HSE06 on r2SCAN geometries run on Ni interstitial in a-Ta3N5, in charge state +3, EF = (E_VBM + E_CBM)/2, averaged over the most favourable site per cell (remark: not checked against measurements; a learned potential made the glass) finished: E_sol (ref. free Ni atom) = -4.25 eV
PBEsol ΔSCF on r2SCAN geometries run on monoclinic HfO2 [P21/c], Y on Hf's site next to interstitial Li, charge 0, atom: O with 1 Li at 1.97 Å, 3 Hf at 2.17 to 2.27 Å and 1 Y at 2.38 Å, 2.0 Å from the defect (remark: such values missed their lab check) finished: ΔEB(O 1s) relative to the same site in the perfect lattice = -0.08 eV, O 1s XPS chemical shift vs. the mean of all oxygen sites in the defect-free crystal = 0.15 eV
r2SCAN meta-GGA run on a-InZnO (In:Zn = 5:1), In atom (bonded to 5 O; 3.12 Å from the defect) at interstitial H (charge -1; as H on metal; nearest metals In at 1.8 Å, In at 2.3 Å, In at 2.5 Å, In at 3.1 Å and In at 3.1 Å) (remark: not checked against measurements; a learned potential made the glass; usually not the lowest form at this charge; includes a lasting rearrangement of the glass; without the cell's charged background, about 0.2 eV higher per unit of positive charge; with the core hole its sign may differ) finished: ΔEB(In 1s, initial state) with respect to the pristine-film In average = 0.15 eV, initial-state contribution to the In 1s binding energy shift, referenced to the same atom with no defect present = -0.15 eV
HSE06 hybrid DFT run on ordered Mg0.25Zn0.75Se [P-43m, #215], Cu on the Zn site, atomically ordered alloy (remark: this method missed its lab check on levels) finished: emission bandwidth at 300 K for electron capture by a center of charge 0 = 0.28 eV
HSE06 hybrid DFT run on 4H-SiC, defect pair of Ge on the Si site and vanadium on the Si site, 4H polytype, charge 0, spin 1/2, on the hexagonal site of Si and the quasi-cubic site of Si, about Cs symmetry, nucleus: C with 2 Si at 1.86 Å, 1 Ge at 1.96 Å and 1 V at 1.98 Å, 1.98 Å from the atom with the most spin finished: A_iso(¹³C) = -21.5 MHz, ¹³C anisotropic hyperfine parameter b (A∥ = a + 2b) = -1.00 MHz, ∫(ρ↑ − ρ↓) dV over the atom's Voronoi cell = -0.013 electrons, l = 0 projected spin population in the atom's PAW sphere = -0.003 electrons, net p-electron spin within the atom's projector augmented-wave sphere = -0.017 electrons
HSE06 on r2SCAN geometries run on Fd-3m Si_(1−x)Cd_x with x = 1.56% (7.7×10²⁰ substitutional Cd atoms per cm³), neutral dopants arranged periodically, fixed undoped r2SCAN cell, without spin-orbit interaction (remark: not checked against measurements) finished: calculated band gap Eg of the undoped host = 1.142 eV
r2SCAN+rVV10 run on alpha-cristobalite SiO2 (101) surface carrying 4.9 × 10¹⁴ single silanols/cm², band of the Hf-O stretch of O bonded to C and Hf (mixed with the rock of CH3 bonded to C; skeletal bend at CH bonded to two C and O; 2 modes per cell) at the reacting site after the step O-H* + Hf(OiPr)4 → O-Hf(OiPr)3* + iPrOH, supercell cross-section 1.6 nm² (remark: the product may have lower forms) finished: mean bond distance of the stretching bonds = 1.997 Å, Cartesian spring constant between the bonded atoms along the internuclear axis = 14.9 eV/Å², fraction of the band's vibrational character from the assigned motion = 37 %
HSE06 (partly with r2SCAN force constants) + T-matrix and Boltzmann transport run on alpha-Al2O3 [R-3c], interstitial Co, charge +1, 2 unpaired electrons, no free-carrier scattering, 1e20 defects/cm³, averaged over directions (remark: the same calculation in r2SCAN missed its lab check on dopants that give free carriers; the defect's scattering is probably a little low; leaves out scattering by the defect's spin or reorientation) finished: phonon heat conductivity at a temperature of 200 K = 48.1 W m-1 K-1, phonon heat conductivity at a temperature of 400 K = 21.3 W m-1 K-1, phonon heat conductivity at a temperature of 600 K = 14.4 W m-1 K-1
LC-ωPBE-D3(BJ)/SMD//B3LYP-D4 with no outer waters and a literature proton hydration energy run on aqueous reduction reaction [CeF3(H2O)5]⁺ + e⁻ ⟶ [CeF3(H2O)4] + H2O (remark: the same calculation in ωB97M-V/SMD missed its lab check; the method's mean absolute error on like measurements is 0.44 V) finished: standard reduction potential vs. SHE = 1.41 V
HSE06 hybrid DFT run on h-BN, defect pair of O on the N site and Si on the B site, at the measured lattice, charge +1, spin 1/2, about Cs symmetry, nucleus: N with 2 B at 1.43 to 1.44 Å and 1 Si at 1.68 Å, 1.68 Å from the atom with the most spin, mean of 2 alike finished: ¹⁴N principal hyperfine coupling constant (smallest in magnitude) = 14.3 MHz, nitrogen-14 hyperfine interaction tensor eigenvalue with the middle absolute value = 14.6 MHz, largest-magnitude principal component of the nitrogen-14 hyperfine interaction = 25.8 MHz, core spin-polarisation contribution to the ¹⁴N Fermi contact term = -3.26 MHz
rev-vdW-DF2 run on the reaction (CH3)3CNH2* → CH3C(CH2)(CH3)NH2* + H* on Ir(111) precovered with 2.9 PF3 per nm², 1.03 nm² cell (remark: this method missed its lab check on clean surfaces' barriers) finished: reaction barrier measured from the adsorbed reactant = 0.84 eV, ΔEa,app (covered − clean), with gas-phase reference states = 0.09 eV
r2SCAN+rVV10 on r2SCAN geometries run on bare cubic TaN(100), recoil ejection of N from the surface, kick 25° from the outward normal at a random open azimuth to the N atom, which has 5 N-Ta bonds to the surface and is outermost, 0.77 nm² cell at 0 K (remark: not checked against measurements; r2SCAN probably overstates the slab's magnetism) finished: unrelaxed binding energy of N (cost of removal as a neutral atom, all atoms fixed) = 7.56 eV